Calculated properties

With r2SCAN, we obtain for Ta-site Pt (PtTa) in C1 Ta2 (space group P-3m1) a local magnetic moment on Pt of 0 Bohr magnetons, a trace of the relaxation volume tensor of -1.9 Å^3, a shortest platinum-carbon distance of 2.33 angstrom and a shortest platinum-tantalum distance of 2.91 angstrom.

With r2SCAN, we obtain for Pt substituting for Ti at the unstable stacking fault for 1/3[-12-10] slip on (10-10) in Ti (space group P6_3/mmc) (remark: this method probably overstates the magnetism) a μ(Pt) at the nearest site to the fault plane of 0.04 Bohr magnetons and a m_Pt away from the fault (bulk-like site) of 0.00 Bohr magnetons.